{"compound": "Ba3N4W", "space_group": "#61", "method": "a photovoltaic cell's simulation (drift-diffusion, with HSE06's gap and AMSET on r2SCAN's bands)", "power conversion efficiency under 405 nm laser illumination [%]": 30.1, "FF (laser, λ = 405 nm) [%]": 66, "short-circuit responsivity under a 405 nm laser [mA/W]": 197, "Voc (405 nm laser) [V]": 2.31}
{"compound": "I8In2Sr(105) slab", "space_group": "#97", "method": "r2SCAN+rVV10", "surface energy per unit area [J m-2]": 0.1}
{"compound": "Al2BiP(110) slab", "space_group": "#122", "method": "r2SCAN+rVV10", "ionisation energy [eV]": 5.1}
{"compound": "Ba2TaO4", "space_group": "I4/mmm", "method": "r2SCAN with the coupling to phonons", "r2SCAN Sommerfeld coefficient [mJ/(mol K²)]": 6.34}
{"compound": "Li2HgCl4", "space_group": "I-42m", "method": "AFQMC on cohesion (against r2SCAN+rVV10)", "AFQMC correction to E_coh [eV per atom]": -0.01}
{"compound": "F7HfSm", "space_group": "#4", "system": "temperature: 300", "method": "Boltzmann equation in r2SCAN+rVV10", "average lattice thermal conductivity at 300 K from the Boltzmann transport equation with r2SCAN [W/m-K]": 1.07, "κ_lat along the lowest-conductivity axis (T = 300 K, BTE, r²SCAN) [W/m-K]": 1.01, "max/min LTC anisotropy at 300 K (DFT-r2SCAN + BTE)": 1.10, "mean ratio of phonon line width to phonon frequency at 300 K (DFT-BTE, r2SCAN) [%]": 6.10, "off-diagonal fraction κOD/κL at 300 K (BTE, r2SCAN) [%]": 45.00}
{"compound": "Ca2InN4Sb", "space_group": "#31", "method": "r²SCAN", "ΔHf [eV per atom]": -0.5}
{"compound": "LaMg2H7", "space_group": "P41212", "method": "r²SCAN", "ΔHf [eV per atom]": -0.4}